DFT results

When Pd at the Cu/SiO2 coincidence phase boundary, (111) plane of Cu against the O-terminated (0001) plane of α-quartz SiO2 (most stable site, one solute atom per 0.66 nm², matched at 4:1 surface cells, rotated by 0°, SiO2 strained by 2.8% and 2.8%) is calculated with r2SCAN (remark: an idealized interface, with no sites tried inside the SiO2), the solute-to-nearest-Cu distance for the Pd solute is 2.51 Å, the solute-to-nearest-O distance for the Pd solute is 3.12 Å, the atoms-in-molecules (AIM) charge of the Pd solute atom is -0.38 e and the V_Vor(Pd solute) is 13.8 Å^3.